Simulation summary

formula  system  functional  remark  ²H QCC (C_Q) [MHz]  electric field gradient asymmetry parameter
amorphous In-Ga oxide (In:Ga = 3:1)  H atom (neighbours In at 1.84 Å (which has 6 O), In at 2.15 Å (6 O), In at 2.30 Å (5 O); nearest O at 2.34 and 2.45 Å) at interstitial H (charge -1; as H on metal; nearest metals In at 1.8 Å, In at 2.1 Å, In at 2.3 Å, In at 2.8 Å and In at 3.5 Å)  HSE06 on r²SCAN geometries  such values missed their lab check, which had only other elements; a learned potential made the glass; usually not the lowest form at this charge  0.037  0.28
amorphous In-Ga-Zn oxide (In:Ga:Zn = 4:2:3)  H atom (neighbours Zn at 1.57 Å (which has 3 O), In at 2.08 Å (5 O); nearest O at 2.38 and 2.53 Å) at an O vacancy holding one H (charge -1; as H on metal; the missing O was bonded to 3 In and 1 Zn; nearest metals In at 2.0 Å, In at 2.0 Å, Zn at 2.3 Å, In at 2.7 Å and Zn at 3.2 Å)  LAK on r²SCAN geometries  such values missed their lab check, which had only other elements; a learned potential made the glass; it may ionize in a larger cell; metals trap two of the electrons, and in HSE06 such forms are almost never as stable as charge +1  0.068  0.19
amorphous mixed oxide of indium, gallium and zinc in the atomic proportions 10:1:1  H atom (neighbours Ga at 1.64 Å (which has 3 O), In at 2.30 Å (5 O); nearest O at 2.83 and 2.85 Å) at an O vacancy holding one H (charge +1; as H on metal; the missing O was bonded to 3 In and 1 Ga; nearest metals Ga at 1.9 Å, In at 2.3 Å, In at 2.5 Å, In at 2.8 Å and In at 3.5 Å)  HSE06 on r²SCAN geometries  such values missed their lab check, which had only other elements; a learned potential made the glass  0.059  0.17
amorphous In-Ga oxide (In:Ga = 1:2)  H atom (of a hydroxyl; nearest O at 0.984 and 1.72 Å; its O has Ga at 1.94 Å (which has 4 O), In at 2.13 Å (6 O)) at interstitial H (charge -1; as a hydroxyl; nearest metals Ga at 2.5 Å, In at 2.6 Å, Ga at 2.8 Å, In at 2.9 Å and Ga at 2.9 Å)  HSE06 on r²SCAN geometries  such values missed their lab check, which had only other elements; a learned potential made the glass; metals trap two of the electrons, and in HSE06 such forms are almost never as stable as charge +1; includes a lasting rearrangement of the glass  0.231  0.10
indium zinc oxide (amorphous, 2 In per 1 Zn)  H atom (neighbours Zn at 1.64 Å (which has 4 O); nearest O at 2.69 and 2.83 Å) at interstitial H (charge -1; as H on metal; nearest metals Zn at 1.6 Å, Zn at 2.4 Å, In at 2.7 Å, In at 3.3 Å and In at 3.4 Å)  HSE06 on r²SCAN geometries  such values missed their lab check, which had only other elements; a learned potential made the glass; usually not the lowest form at this charge  0.055  0.13
gallium zinc oxide (amorphous, 2 Ga per 1 Zn)  H atom (neighbours Ga at 1.63 Å (which has 4 O), Zn at 1.65 Å (3 O); nearest O at 2.55 and 2.60 Å) at an O vacancy holding one H (charge -1; as H on metal; the missing O was bonded to 2 Ga and 1 Zn; nearest metals Zn at 1.8 Å, Ga at 1.8 Å, Ga at 2.4 Å, Ga at 3.0 Å and Ga at 3.2 Å)  LAK on r²SCAN geometries  such values missed their lab check, which had only other elements; a learned potential made the glass; it may ionize in a larger cell; metals trap two of the electrons  0.096  0.26
amorphous-phase Ga2O3  H atom (neighbours Ga at 1.54 Å (which has 3 O); nearest O at 2.34 and 2.72 Å) at an O vacancy with one H 3.0 Å away (charge -1; as H on metal; the missing O was bonded to 3 Ga; the metals nearest to the vacant site are Ga at 1.5 Å, Ga at 1.8 Å, Ga at 2.3 Å, Ga at 3.2 Å and Ga at 3.5 Å)  r²SCAN  such values missed their lab check, which had only other elements; a learned potential made the glass; metals trap two of the electrons  0.078  0.05
indium zinc oxide (amorphous, 1 In per 2 Zn)  H atom (of a hydroxyl; nearest O at 0.965 and 2.73 Å; its O has Zn at 2.05 Å (which has 4 O), In at 2.14 Å (5 O)) at interstitial H (charge -1; as a hydroxyl; nearest metals Zn at 2.7 Å, In at 2.7 Å, Zn at 2.8 Å, Zn at 3.1 Å and Zn at 3.1 Å)  HSE06 on r²SCAN geometries  such values missed their lab check, which had only other elements; a learned potential made the glass; it may ionize in a larger cell; metals trap two of the electrons, and in HSE06 such forms are almost never as stable as charge +1; includes a lasting rearrangement of the glass  0.312  0.05
indium gallium oxide (amorphous, 1 In per 5 Ga)  H atom (neighbours Ga at 1.55 Å (which has 3 O); nearest O at 2.62 and 2.77 Å) at interstitial H (charge -1; as H on metal; nearest metals Ga at 1.6 Å, Ga at 2.9 Å, In at 3.4 Å, In at 3.4 Å and Ga at 3.5 Å)  r²SCAN  such values missed their lab check, which had only other elements; a learned potential made the glass; usually not the lowest form at this charge  0.078  0.01
indium gallium oxide (amorphous, 1 In per 1 Ga)  H atom (of a hydroxyl; nearest O at 1.007 and 1.60 Å; its O has Ga at 1.92 Å (which has 4 O), In at 2.14 Å (5 O)) at interstitial H (charge -1; as a hydroxyl; nearest metals Ga at 2.3 Å, Ga at 2.5 Å, In at 2.5 Å, In at 3.2 Å and In at 3.2 Å)  LAK on r²SCAN geometries  such values missed their lab check, which had only other elements; a learned potential made the glass; metals trap two of the electrons, and in HSE06 such forms are almost never as stable as charge +1; includes a lasting rearrangement of the glass  0.168  0.19
amorphous In-Ga-Zn oxide (In:Ga:Zn = 4:1:1)  H atom (neighbours In at 1.78 Å (which has 5 O), In at 2.10 Å (4 O); nearest O at 2.66 and 2.69 Å; H at 2.16 Å) at an O vacancy holding two H (charge 0; as two H on metals; the missing O was bonded to 3 In; nearest metals In at 2.1 Å, In at 2.2 Å, In at 2.2 Å, In at 3.0 Å and In at 3.4 Å)  r²SCAN  such values missed their lab check, which had only other elements; a learned potential made the glass  0.072  0.07
indium zinc oxide (amorphous, 1 In per 3 Zn)  H atom (of a hydroxyl; nearest O at 0.999 and 1.66 Å; its O has Zn at 1.94 Å (which has 4 O), In at 2.06 Å (6 O)) at interstitial H (charge +1; as a hydroxyl; nearest metals Zn at 2.3 Å, Zn at 2.5 Å, In at 2.6 Å, In at 2.9 Å and Zn at 2.9 Å)  LAK on r²SCAN geometries  such values missed their lab check, which had only other elements; a learned potential made the glass; includes a lasting rearrangement of the glass  0.191  0.09
gallium zinc oxide (amorphous, 1 Ga per 5 Zn)  H atom (of a hydroxyl; nearest O at 0.991 and 1.76 Å; its O has Ga at 1.90 Å (which has 4 O), Zn at 2.19 Å (4 O), Zn at 2.41 Å (4 O)) at interstitial H (charge +1; as a hydroxyl; nearest metals Zn at 2.4 Å, Ga at 2.5 Å, Zn at 2.6 Å, Zn at 2.6 Å and Zn at 2.8 Å)  r²SCAN  such values missed their lab check, which had only other elements; a learned potential made the glass; includes a lasting rearrangement of the glass  0.220  0.00
indium gallium oxide (amorphous, 2 In per 1 Ga)  H atom (neighbours Ga at 1.53 Å (which has 3 O), In at 2.31 Å (6 O); nearest O at 2.46 and 2.47 Å) at an O vacancy with one H 4.1 Å away (charge -1; as H on metal; the missing O was bonded to 1 In and 2 Ga; the metals nearest to the vacant site are In at 1.6 Å, In at 1.6 Å, In at 2.9 Å, In at 3.2 Å and Ga at 3.5 Å)  HSE06 on r²SCAN geometries  such values missed their lab check, which had only other elements; a learned potential made the glass; metals trap two of the electrons, and in HSE06 such forms are almost never as stable as charge +1  0.088  0.20
amorphous In-Zn oxide (In:Zn = 5:1)  H atom (of a hydroxyl; nearest O at 1.026 and 1.53 Å; its O has Zn at 1.98 Å (which has 4 O), Zn at 2.12 Å (5 O), In at 2.21 Å (6 O)) at interstitial H (charge +1; as a hydroxyl; nearest metals Zn at 2.5 Å, Zn at 2.5 Å, In at 2.7 Å, In at 2.7 Å and In at 2.8 Å)  LAK on r²SCAN geometries  such values missed their lab check, which had only other elements; a learned potential made the glass  0.134  0.05
amorphous mixed oxide of indium, gallium and zinc in the atomic proportions 1:1:4  H atom (neighbours Zn at 1.59 Å (which has 3 O); nearest O at 2.59 and 2.66 Å) at interstitial H (charge -1; as H on metal; nearest metals Zn at 1.6 Å, Ga at 2.2 Å, Ga at 2.6 Å, Ga at 3.0 Å and Zn at 3.1 Å)  LAK on r²SCAN geometries  such values missed their lab check, which had only other elements; a learned potential made the glass; usually not the lowest form at this charge; includes a lasting rearrangement of the glass  0.070  0.08
indium zinc oxide (amorphous, 1 In per 1 Zn)  H atom (of a hydroxyl; nearest O at 1.004 and 1.69 Å; its O has Zn at 1.98 Å (which has 4 O), In at 2.15 Å (5 O), Zn at 2.20 Å (4 O)) at interstitial H (charge +1; as a hydroxyl; nearest metals Zn at 2.5 Å, Zn at 2.5 Å, In at 2.6 Å, Zn at 2.9 Å and Zn at 2.9 Å)  r²SCAN  such values missed their lab check, which had only other elements; a learned potential made the glass  0.186  0.01
amorphous mixed oxide of indium, gallium and zinc in the atomic proportions 1:4:1  H atom (of a hydroxyl; nearest O at 0.969 and 2.32 Å; its O has Ga at 2.08 Å (which has 6 O), In at 2.11 Å (5 O), In at 2.46 Å (5 O)) at interstitial H (charge -1; as a hydroxyl; nearest metals In at 2.4 Å, Ga at 2.5 Å, Ga at 2.7 Å, In at 2.8 Å and In at 2.8 Å)  LAK on r²SCAN geometries  such values missed their lab check, which had only other elements; a learned potential made the glass; metals trap two of the electrons, and in HSE06 such forms are almost never as stable as charge +1; includes a lasting rearrangement of the glass  0.286  0.05
amorphous-phase InGaZnO4  H atom (neighbours Zn at 1.62 Å (which has 3 O), In at 1.91 Å (4 O); nearest O at 2.45 and 2.58 Å) at an O vacancy with one H 4.0 Å away (charge -1; as H on metal; the missing O was bonded to 1 In, 1 Ga and 1 Zn; the metals nearest to the vacant site are Ga at 1.4 Å, In at 1.7 Å, Zn at 2.2 Å, Zn at 3.3 Å and In at 3.5 Å)  HSE06 on r²SCAN geometries  such values missed their lab check, which had only other elements; a learned potential made the glass; metals trap two of the electrons, and in HSE06 such forms are almost never as stable as charge +1  0.096  0.03
amorphous In-Ga-Zn oxide (In:Ga:Zn = 3:1:2)  H atom (neighbours Zn at 1.62 Å (which has 3 O), In at 2.07 Å (6 O); nearest O at 2.42 and 2.54 Å) at an O vacancy holding two H (charge 0; as two H on metals; the missing O was bonded to 1 In and 2 Zn; nearest metals Zn at 2.0 Å, In at 2.0 Å, Zn at 2.3 Å, In at 3.2 Å and Ga at 3.5 Å)  HSE06 on r²SCAN geometries  such values missed their lab check, which had only other elements; a learned potential made the glass  0.055  0.46
amorphous-phase In2O3  H atom (of a hydroxyl; nearest O at 1.015 and 1.61 Å; its O has In at 2.14 Å (which has 5 O), In at 2.27 Å (6 O), In at 2.42 Å (6 O)) at interstitial H (charge +1; as a hydroxyl; nearest metals In at 2.5 Å, In at 2.6 Å, In at 2.7 Å, In at 2.8 Å and In at 2.9 Å)  HSE06 on r²SCAN geometries  such values missed their lab check, which had only other elements; a learned potential made the glass  0.160  0.07
amorphous mixed oxide of indium, gallium and zinc in the atomic proportions 1:2:1  H atom (of a hydroxyl; nearest O at 0.990 and 1.73 Å; its O has Ga at 1.95 Å (which has 5 O), Zn at 1.97 Å (4 O)) at interstitial H (charge +1; as a hydroxyl; nearest metals Zn at 2.2 Å, Zn at 2.6 Å, Ga at 2.7 Å, Ga at 2.8 Å and In at 2.9 Å)  LAK on r²SCAN geometries  such values missed their lab check, which had only other elements; a learned potential made the glass  0.210  0.05
amorphous In-Ga-Zn oxide (In:Ga:Zn = 1:3:6)  H atom (neighbours Zn at 1.68 Å (which has 3 O), Zn at 1.72 Å (4 O); nearest O at 2.66 and 2.70 Å) at interstitial H (charge -1; as H on metal; nearest metals Zn at 1.7 Å, Zn at 1.7 Å, Zn at 3.1 Å, Zn at 3.1 Å and Zn at 3.3 Å)  HSE06 on r²SCAN geometries  such values missed their lab check, which had only other elements; a learned potential made the glass; usually not the lowest form at this charge; the sign means little, as η is near 1  0.041  0.99
gallium zinc oxide (amorphous, 1 Ga per 1 Zn)  H atom (neighbours Zn at 1.60 Å (which has 3 O), Zn at 1.67 Å (3 O); nearest O at 2.65 and 2.68 Å) at interstitial H (charge -1; as H on metal; nearest metals Zn at 1.6 Å, Zn at 1.7 Å, Ga at 2.8 Å, Ga at 3.3 Å and Zn at 3.4 Å)  r²SCAN  such values missed their lab check, which had only other elements; a learned potential made the glass; usually not the lowest form at this charge; includes a lasting rearrangement of the glass  0.060  0.61